HSE06 predicts that the (10-4) face of monoclinic ReO2F3 (P21/c) (outermost layer OF (out of ReO2F2), subsurface ReOF (out of ReO2F2) and F, from the bulk band edges) has an ionization potential of 10.39 eV.

r²SCAN gives the (110) surface of BiInO3 (C2/c) (ending in half a plane of In over O, from the bulk band edges) an ionization potential of 5.99 eV.

HSE06 gives the (10-14) face of rhombohedral MgCdSe2 (R3m) (outermost layer a half-occupied layer of MgCd, subsurface 2 Se, from the bulk band edges) an ionization potential of 6.77 eV.

r²SCAN predicts that the (210) face of ReO3-type AlF3 (outermost layer a half-occupied layer of AlF2, subsurface F, from the bulk band edges) has an ionization potential of 11.99 eV.

r2SCAN+rVV10 predicts that the (100) surface of CsOH·3H2O (P21/c) (ending in 2 H over 2 O, from the bulk band edges) has an ionization potential of 6.55 eV.

HSE06 gives the (101) surface of LiNb3O8 (P21/c) (ending in 4 O over 4 O and LiNb3, from the bulk band edges) an ionization potential of 9.59 eV.

r²SCAN predicts that the (010) face of monoclinic ZnBe2Se3 (Cc) (outermost layer ZnBeSe, subsurface Se, from the bulk band edges) has an ionization potential of 6.02 eV.

HSE06 gives the (101) face of Ruddlesden–Popper BaLa2In2O7 (outermost layer LaO2, subsurface InO, from the bulk band edges) an ionization potential of 4.39 eV.

r2SCAN+rVV10 gives the (001) surface of BeGeSb2 (I-42d) (ending in half a plane of Sb over BeGe, from the bulk band edges) an ionization potential of 4.53 eV.

r²SCAN predicts that the (100) face of monoclinic Na2PdF4 (P21/c) (outermost layer Na, subsurface 2 F, from the bulk band edges) has an ionization potential of 4.97 eV.

HSE06 gives the (111) face of half-Heusler ScNiSb (outermost layer Sc, subsurface Ni, from the bulk band edges) an ionization potential of 3.45 eV.

HSE06 gives the (100) face of tetragonal Bi2OS2 (P4/nmm) (outermost layer Bi2OS2, subsurface Bi2OS2, from the bulk band edges) an ionization potential of 5.27 eV.

HSE06 gives the (101) face of tetragonal Ga2GeSe (I-42d) (outermost layer a half-occupied layer of Ga, subsurface Se, from the bulk band edges) an ionization potential of 5.11 eV.

HSE06 predicts that the (0001) surface of Ba5Er2Al2ZrO13 (P63/mmc) (ending in BaO over Al, from the bulk band edges) (remark: 4f levels left out) has an ionization potential of 5.87 eV.

HSE06 predicts that the (10-11) face of rhombohedral Sr4RuO6 (R-3c) (outermost layer Sr, subsurface O, from the bulk band edges) has an ionization potential of 3.63 eV.

r²SCAN predicts that the (11-1) face of monoclinic Ba3IrO6 (C2/m) (outermost layer O, subsurface Ba, from the bulk band edges) has an ionization potential of 3.58 eV.

In the lab, InSb (F-43m) shows an ionisation energy of 4.77 eV. HSE06 predicts that the (11-20) face of wurtzite InSb (outermost layer InSb, subsurface InSb, from the bulk band edges) has an ionization potential of 4.70 eV.

HSE06 predicts that the (100) surface of Bi2TiO5 (Pnma) (ending in O over O and Bi, from the bulk band edges) has an ionization potential of 6.69 eV.

r2SCAN+rVV10 predicts that the (10-11) face of rhombohedral PbSnTe2 (R-3m) (outermost layer a half-occupied layer of Pb, subsurface Te, from the bulk band edges) has an ionization potential of 4.22 eV.

r²SCAN predicts that the (010) face of monoclinic Pb2Ti4O9F2 (C2/m) (outermost layer Pb2Ti4O9F2, subsurface Pb2Ti4O9F2, from the bulk band edges) has an ionization potential of 6.24 eV.

HSE06 gives the (10-14) surface of NaNbS2 (P63/mmc) (ending in S over S, from the bulk band edges) an ionization potential of 3.55 eV.

r²SCAN predicts that the (100) face of monoclinic YSe2 (P21/c) (outermost layer a half-occupied layer of Se, subsurface Y, from the bulk band edges) has an ionization potential of 5.79 eV.

HSE06 predicts that the (101) face of tetragonal HfTi2Pt4Sb4 (I-42m) (outermost layer a half-occupied layer of Sb, subsurface Pt, from the bulk band edges) has an ionization potential of 5.01 eV.

HSE06 gives the (100) face of monoclinic Sn2Te5 (C2/m) (outermost layer SnTe, subsurface Te, from the bulk band edges) an ionization potential of 4.53 eV.